At the HSE level, RaSiO3 [R-3m, #166] shows a theoretical least direct gap of 4.88 eV.